Q: What does r²SCAN give for ordered In$_{0.5}$Al$_{0.5}$Sb [P$\bar{4}$m2]?
A: The temperature derivative of the valence band maximum energy at room temperature without thermal expansion is 0.15 meV/K, the shift of the valence band top due to zero-point vibrations in a fixed cell is 15 meV and the electron–phonon renormalisation of the valence band maximum at room temperature with fixed lattice parameters is 50 meV.

Q: What does r²SCAN give for GaAl2As3 [Cc]?
A: The conduction band edge slope dE_c/dT at room temperature with fixed lattice parameters is -0.19 meV/K, the CBM ZPR (fixed lattice) is -35 meV and the electron–phonon renormalisation of the conduction band minimum at room temperature with fixed lattice parameters is -75 meV.

Q: What does r²SCAN give for Ag2ZnSnS4 [I-42m]?
A: The conduction band edge slope dE_c/dT at room temperature with fixed lattice parameters is -0.04 meV/K, the CBM ZPR (fixed lattice) is -33 meV and the electron–phonon renormalisation of the conduction band minimum at room temperature with fixed lattice parameters is -31 meV.

Task: estimate the r²SCAN result for chalcopyrite cadmium silicon arsenide.
Answer: conduction band edge slope dE_c/dT at room temperature with fixed lattice parameters -0.13 meV/K, CBM ZPR (fixed lattice) -20 meV and electron–phonon renormalisation of the conduction band minimum at room temperature with fixed lattice parameters -47 meV

Task: estimate the r²SCAN result for SrTaF7 [P21/m].
Answer: conduction band edge slope dE_c/dT at room temperature with fixed lattice parameters -1.21 meV/K, CBM ZPR (fixed lattice) -726 meV and electron–phonon renormalisation of the conduction band minimum at room temperature with fixed lattice parameters -954 meV

Task: estimate the r²SCAN result for rock-salt YN [Fm-3m].
Answer: conduction band edge slope dE_c/dT at room temperature with fixed lattice parameters 0.16 meV/K, CBM ZPR (fixed lattice) 0.00 meV and electron–phonon renormalisation of the conduction band minimum at room temperature with fixed lattice parameters 33 meV

Task: estimate the r²SCAN result for beta-strontium cyanamide.
Answer: temperature derivative of the valence band maximum energy at room temperature without thermal expansion 0.62 meV/K, shift of the valence band top due to zero-point vibrations in a fixed cell 214 meV and electron–phonon renormalisation of the valence band maximum at room temperature with fixed lattice parameters 339 meV

Q: What does r²SCAN give for BaPd$_{2}$S$_{4}$ [P2$_{1}$/m]?
A: The temperature derivative of the valence band maximum energy at room temperature without thermal expansion is 0.22 meV/K, the shift of the valence band top due to zero-point vibrations in a fixed cell is 49 meV and the electron–phonon renormalisation of the valence band maximum at room temperature with fixed lattice parameters is 97 meV.